Formula, Case, Functional, Remark, Result
low-cristobalite SiO₂ (101) facet terminated by single silanols at 4.9/nm², "C atom (in C5H12CuNO; bonded to 2 H, N and C) of the adsorbed product of the step O-H* + Cu(dmap)2 → O-Cu(dmap)* + Hdmap (dmap = 1-dimethylamino-2-propoxo), coverage 0.61 per nm²", PBEsol ΔSCF on r2SCAN+rVV10 geometries, not checked against measurements; the product may have lower forms, core-level C 1s binding-energy shift (relative to C bonded to 4 H in gaseous CH4) 1.15 eV
monoclinic HfO₂ with a fluorinated (001) face carrying bridging fluorine at an areal density of 7.6 nm⁻², "C atom (bonded to 3 H and C; C-C 1.54 Å) of intact adsorbed ZnEt2, coverage 0.95 per nm²", HSE06 ΔSCF on r2SCAN+rVV10 geometries, "not checked against measurements; one of several forms of this termination; the surface is metastable, as it has a lower form", core-level C 1s binding-energy shift (relative to C bonded to 3 H and C in gaseous ZnEt2) -0.43 eV